First-principles data

With ωB97M-V//ωB97X-D3(BJ), we obtain for the gas-phase abstraction Al(CH3)3 + NH2 → Al(CH2)(CH3)2 + NH3 a reaction enthalpy at 298 K of -36.5 kJ/mol, a Gibbs energy of reaction at 100 °C and 1 bar of -39.2 kJ/mol, a Gibbs energy of reaction at 200 °C and 1 bar of -40.3 kJ/mol, a Gibbs energy of reaction at 300 °C and 1 bar of -41.5 kJ/mol and a Gibbs energy of reaction at 400 °C and 1 bar of -42.8 kJ/mol.
With r²SCAN-D4//ωB97X-D3(BJ), we obtain for the gas-phase abstraction Pt(MeCp)(CH3)3 + O → Pt(cyclo[C(CH2)CHCHCHCH])(CH3)3 + OH (remark: the same calculation in ωB97M-V missed its lab check on transition metals' reaction enthalpies) a reaction enthalpy at 298 K of -74.1 kJ/mol.
With r²SCAN-D4//ωB97X-D3(BJ), we obtain for the gas-phase ligand exchange Sc(Me-amd)3 + BH3 → ScH(Me-amd)2 + BH2N(C(CH3)(NCH3))(CH3) (Me-amd: N,N'-dimethylacetamidinate) (remark: not checked against measurements) a reaction enthalpy at 298 K of 43.5 kJ/mol.
Calculations on the gas-phase ligand exchange Ru(C2H5)Cp(CO)2 + TiCl4 → RuCpCl(CO)2 + Ti(C2H5)Cl3 with r²SCAN-D4//ωB97X-D3(BJ) (remark: not checked against measurements) yield a reaction enthalpy at 298 K of 72.4 kJ/mol.
Calculations on the gas-phase silylation MoO2I2 + Si2Cl6 → MoO2(SiCl3)I + SiCl3I with ωB97M-V//ωB97X-D3(BJ) (remark: not checked against measurements; a species has a lower, rearranged form) yield a reaction enthalpy at 298 K of 38.9 kJ/mol, a Gibbs energy of reaction at 100 °C and 1 bar of 33.0 kJ/mol, a Gibbs energy of reaction at 200 °C and 1 bar of 31.5 kJ/mol, a Gibbs energy of reaction at 300 °C and 1 bar of 30.0 kJ/mol and a Gibbs energy of reaction at 400 °C and 1 bar of 28.6 kJ/mol.
Calculations on the ligand-exchange pathway from TaI5 + SiH(CH3)3 to TaHI4 + SiI(CH3)3 in the gas phase with PW6B95-D3(BJ)//ωB97X-D3(BJ) (remark: not checked against measurements) yield a reaction enthalpy at 298 K of 7.3 kJ/mol.
With PBE0-D3(BJ)//ωB97X-D3(BJ), we obtain for the gas-phase ligand exchange Hf(N(CH3)2)3Cp + BH3 → HfH(N(CH3)2)2Cp + BH2N(CH3)2 (remark: not checked against measurements) a reaction enthalpy at 298 K of -85.6 kJ/mol.
With r²SCAN-D4//ωB97X-D3(BJ), we obtain for the gas-phase protolysis Ti(OH)Cl3 + H2O → Ti(OH)2Cl2 + HCl (remark: the same calculation in ωB97M-V missed its lab check on transition metals' reaction enthalpies) a reaction enthalpy at 298 K of 14.4 kJ/mol.